First-principles data

compound, symmetry, case, theory, remark, result
xenon, #225, -, vdW-DF3-opt2, -, V/N 57 Å^3/atom
SiGe3, P3m1, +3% biaxial strain in the (0001) plane, HSEsol, -, theoretical minimum direct band gap 0.269 eV
Sn2SeO5, P-421c, -, DFT-r2SCAN, -, theoretical minimum direct band gap 3.143 eV
anatase (titanium dioxide), -, "+2% equibiaxial strain in (001), other strain components zero", DFT-PBEsol, -, energy relative to the unstrained structure 12.88 meV/atom; mean in-plane stress σ_∥ (positive = tensile) 9.060 GPa
zinc metatitanate, #62, -, DFT-r2SCAN, doubtful, electron effective mass 0.99 mₑ
LuGaO3, #160, -, HSE06@PBE, -, theoretical energy band gap 2.8 eV
Ag3Ni4W, #139, -, optB88-vdW, -, electronic density of states near the Fermi level (within about 0.2 eV) 0.692 states/eV per atom
Pb2Sn3HgTe6, C2/m, -, PET-MAD-S 1.6 (machine-learned potential), without LO-TO splitting, ω_max(Γ) 112 cm⁻¹
NiFeAs, #189, -, WC, not the ground state, formation enthalpy -0.2 eV atom⁻¹
MnLuOTe2, #12, -, DFT-PBEsol, -, V/N 20 Å^3/atom
Zr2IrCo, R-3m, +0.75% shear strain between [110] and [001], PBEsol+DMFT, -, theoretical energy band gap 0.0 eV
MnCr3Pt12, Im-3m, -, optB88-vdW, -, electronic density of states near the Fermi level (within about 0.4 eV) 1.100 states/eV per atom; spin polarisation near the Fermi level 54.32 %; maximum spin magnetic moment on a single atom 3.714 μ_B